DFT results

When CaNi2O4 (space group No. 12) is calculated with r²SCAN+U, the net magnetic moment μ is 0.29 μB per atom.